Within DFT (PBEsol), Zr₂WCrMo₂ (C2/m, no. 12) is found to have a ΔEf of -0.09 eV per atom.